* Ca,Ta-codoped polar orthorhombic ZrO2 (Pca2₁) with 3.12% Ca and 6.25% Ta on the cation sites, relaxed lattice parameters and positions (zero stress), one Zr29Ta2CaO64 SQS, no configurational averaging: DFT (PBEsol) (remark: not checked against measurements) VRH bulk modulus 203 GPa, polycrystalline shear modulus in the Hill approximation 102 GPa
* AsIn (F-43m, No. 216), S substituting for As at the (110) antiphase boundary, translated along the interface relative to the ideal geometry, total charge +1: r2SCAN meta-GGA sulfur Bader net charge at the nearest site to the fault plane -0.83 e, nearest-neighbour distance of S at the site closest to the fault plane 2.352 Å, QTAIM charge of S at a site remote from the fault -0.99 e, shortest bond length of S in the bulk-like region away from the fault 2.668 Å
* otherwise H-passivated 4H-SiC(0001) surface with bilayer-high steps, reaction CH3* + H* → CH2* + H2(g) (elimination from an adsorbed fragment; the group's H leaves with the other site's H, and its C atom bonds to that site) at an atom of a step's edge and a top atom bonded to it (C-CH3 and Si-H), in-plane supercell area 2.62 nm²: transition-state theory on rev-vdW-DF2//r2SCAN+rVV10 (remark: not checked against measurements) log10(k/s⁻¹) at 1100 °C 1.1, log10(k/s⁻¹) at 1350 °C 2.9, log10(k/s⁻¹) at 1600 °C 4.3
* amorphous SiO2 surface bearing 4.1 OH groups per nm², trimethylaluminium adsorbed on a full inhibitor layer of (dimethylamino)trimethylsilane (bound by SiMe3(NMe2) + H* → SiC3H9* + C2H7N; 2.8 per nm²), less one molecule per cell,, 1.45 nm² supercell, gas pressure 10 Pa: transition-state theory on optB88-vdW//r2SCAN+rVV10 (remark: not checked against measurements; one patch of a glass that a learned potential made; the slab has a lower form; with estimated vibrations) log10 of the equilibrium site occupancy (fraction of sites) by the intact molecule at 250 °C, neglecting reactions -5.7